Q: What does ωB97X-D3(BJ) give for the gas-phase reaction of MoOCl$_3$ with CH$_3$CH(CH$_3$)OH giving MoO(CH$_3$CH(CH$_3$)O)Cl$_2$ and HCl?
A: The reaction entropy ΔS$_r$ (298 K, 1 bar) is -42.2 J/(mol K) and the ΔZPVE from reactants to products is -9.5 kJ/mol.

Task: estimate the optB88-vdW//rev-vdW-DF2 result for Ni(iPr-dad)2 adsorbed on Ni/Si-terminated NiSi(010) (axes b < a < c) (iPr-dad: 1,4-diisopropyl-1,4-diazabutadiene) (remark: the same calculation in rev-vdW-DF2 missed its lab check).
Answer: adsorption energy E$_{ads}$ (negative = bound) -3.40 eV and formation energy referenced to solid Ni and gas-phase CH$_4$, NH$_3$ and H$_2$ 12.01 eV

Task: estimate the DD-PBE0 result for self-trapped holes (a peroxide at charge +2) in amorphous InGaZnO4 (cooled at 3 K/ps) (on atoms within a few Å of an O site at the top of the valence band, originally bonded to Ga at 1.86 Å, Zn at 2.01 Å, Ga at 2.08 Å, Zn at 2.16 Å, Fermi level at the conduction band minimum, against the perfect film) (remark: a learned potential made the glass; not checked against measurements, and a related check on crystals missed; one site in one model).
Answer: E$_f$ (q = +2) 3.89 eV

Q: What does HSE06 ΔSCF on r²SCAN+rVV10 geometries give for a C atom (in C2H6In; bonded to 3 H and In; one of 2 alike) of the adsorbed product of the step O-H* + InMe3 → O-InMe2* + CH4 on GaAs(110), with one OH on each top Ga and one H on each top As (coverage 0.74 per nm²) (remark: its lab check passed, but had no case like this; the surface is metastable, as it has a lower form; the product may have lower forms)?
A: The C 1s BE (vs. E$_{vac}$ of the adsorbate-free surface, one-point calibration to experiment) is 288.27 eV.

Q: What does transition-state theory on HSE06-D3(BJ)//r²SCAN+rVV10 give for the etch step (*O)3SiF + H(g) → (*O)2SiF• + *OH (H• breaking the Si-O back bond, from the O side) on α-cristobalite SiO$_2$(101) with a surface fluorine density of 4.9 nm⁻² (A$_{cell}$ = 1.63 nm²) (remark: this method missed its lab check on barriers; a lower path may exist; semilocal DFT tends to lower or remove radicals' barriers)?
A: The log10 of the reaction rate per free site in s⁻¹ from the gas phase at 1 Torr and 25 °C is -24.9, the log10 of the reaction rate per free site in s⁻¹ from the gas phase at 1 Torr and 250 °C is -12.0 and the log10 of the reaction rate per free site in s⁻¹ from the gas phase at 1 Torr and 600 °C is -5.1.

Task: estimate the DD-PBE0 on HSE06 geometries result for the Zr$_\text{Al}$–V$_\text{N}$ complex in wurtzite AlN (charge -1, spin 1/2, about Cs symmetry, nucleus: Al with 3 N at 1.92 to 1.95 Å, 2.85 Å from the atom with the most spin, mean of 2 alike).
Answer: aluminum-27 nuclear quadrupole coupling eQV_zz/h -4.82 MHz and integrated spin magnetization in the atom's Voronoi volume 0.143 electrons

Task: estimate the DFT-r2SCAN result for Ti substituting for Al at the coincidence interface of RuAl(110) with O-terminated α-quartz SiO2(0001) (substituting for Al 0.6 Å from the interface plane, one solute atom per 1.26 nm², matched at 10:6 surface cells, rotated by 0°, SiO2 strained by 1.1% and -1%) (remark: not checked against measurements; an idealized interface, with no sites tried inside the SiO2; the partner has distorted; may not be fully relaxed; the host has moments that may be an artifact; the interface was relaxed in a higher electronic state).
Answer: solute binding energy relative to a substitutional site in bulk RuAl, negative if bound 0.13 eV

Q: What does RPBE//r²SCAN+rVV10 give for F-adsorbed Ag(111) (θ = 10.4 F/nm², initially adsorbate-free surface) (0.86 nm² slab cell) (remark: a rebuilt layer, which a real surface needn't reach; r2SCAN+rVV10 missed its lab check on level shifts)?
A: The φ is 5.98 eV and the ΔΦ relative to the unmodified surface is 1.72 eV.

Q: What does r²SCAN+rVV10//rev-vdW-DF2 give for the reaction HCl* → Cl* + H* on Ru/Si-terminated CsCl-type RuSi(110) precovered with 8.2 Cl per nm² (0.97 nm² cell) (remark: not checked against measurements; the surface itself rearranges; the layer rearranges into a higher form than its reference, and a lower one may exist; the layer rearranges into a lower form than its reference; the layer has a lower arrangement that the search missed; the search may have missed a lower arrangement of the layer)?
A: The surface reaction energy ΔE, each adsorbate in its own cell is 0.17 eV.

Q: What does r²SCAN molecular dynamics give for one impact of a neutral 15 eV Ar atom on unsupported monolayer graphene (perpendicular incidence, nominal impact point 0.1 Å from the midpoint of the top layer's widest interatomic gap, incidence axis 1.32 and 1.36 Å from C atoms in that layer, T$_s$ = 0 K, depth zero at the host's topmost atom and increasing into the bulk) (remark: one trajectory, not a mean)?
A: The depth of the projectile at t = 1.3 fs is -3.19 Å, the depth of the projectile at t = 9 fs is -2.54 Å, the depth of the projectile at t = 16.9 fs is -1.90 Å, the depth of the projectile at t = 27.4 fs is -1.31 Å, the depth of the projectile at t = 32.5 fs is -1.21 Å and the depth of the projectile at t = 63.7 fs is -1.79 Å.

Task: estimate the rev-vdW-DF2 result for atomic H adsorbed on Co/Si-terminated CoSi(100) precovered with 3.2 Me-amd per nm² (1.56 nm² cell, Me-amd: N,N'-dimethylacetamidinate) (remark: this method missed its lab check on clean surfaces; the layer rearranges into a lower form than its reference; the clean surface's cell may differ in width).
Answer: adsorption energy difference from the bare surface (positive if weaker) -0.14 eV

Task: estimate the HSE06-D3(BJ)//r²SCAN+rVV10 result for the reaction AsH3(g) → AsH2* + H* (dissociative adsorption) at the two atoms of one dimer (bare As and bare As) on clean AlAs(001) in its c(4×4)-β reconstruction (middle dimer in the block, 1.28 nm² in-plane cell) (remark: not checked against measurements; other bonds change too).
Answer: reaction energy ΔE$_r$ with respect to the isolated reactants 0.77 eV

Task: estimate the LAK ΔSCF on r²SCAN geometries result for a Zn atom (neighbours O at 1.83, 1.90 and 1.92 Å; nearest metal Zn at 2.84 Å; 2.75 Å from the defect) at an O vacancy (charge +2; the missing O was bonded to 2 In and 2 Zn; nearest metals Zn at 1.8 Å, In at 2.3 Å, In at 2.3 Å, Zn at 2.8 Å and Ga at 3.3 Å) in amorphous InGaZnO_x (In/Ga/Zn molar ratio 1/1/2) (remark: not checked against measurements; a learned potential made the glass; without the cell's charged background, about 0.2 eV higher per unit of positive charge).
Answer: ΔE$_B$(Zn 2p) with respect to the pristine-film Zn average 0.75 eV

Q: What does harmonic transition-state theory on r²SCAN+rVV10//rev-vdW-DF2 give for the reaction Hf(N(CH3)2)2* + H* → Hf(N(CH3)2)* + HN(CH3)2* on Hf/N-terminated HfN(100) (remark: the same calculation in rev-vdW-DF2 missed its lab check on barriers; the saddle is only one stage's, and another may be higher; a much lower path may exist; DFT didn't follow the whole path)?
A: The lg(k$_f$/s⁻¹) at 200 °C, site-normalised, unit coverages is -16.5, the lg(k$_f$/s⁻¹) at 300 °C, site-normalised, unit coverages is -11.2, the lg(k$_f$/s⁻¹) at 400 °C, site-normalised, unit coverages is -7.6 and the log10 of the reverse rate constant in s⁻¹ at 300 °C, per site at unit coverages is 6.9.

Q: What does DFT-HSE06 give for interstitial N in HfZrO4 (Pc) (net spin 0 μB at charge -1 and 1 μB at charge -2) (remark: one charge is never the lowest (negative U); the carrier changes its orbital on the way; the host also self-traps holes; such barriers missed their lab check, and real ones can be far lower)?
A: The classical hole capture barrier at charge -2 from the configuration coordinate diagram is 0.28 eV.

Task: estimate the DFT-r2SCAN result for a Ga atom (bonded to 4 O; 3.52 Å from the defect) at an O vacancy (charge 0; the missing O was bonded to 3 Ga; nearest metals Ga at 1.5 Å, Ga at 1.5 Å, Ga at 2.4 Å, Ga at 2.9 Å and Ga at 3.3 Å) in amorphous Ga-Zn mixed oxide with a molar Ga-to-Zn ratio of 5:1 (remark: such values missed their lab check; a learned potential made the glass).
Answer: NQCC C_Q for Ga-71 -12.4 MHz and asymmetry η$_Q$ of the quadrupole coupling tensor 0.65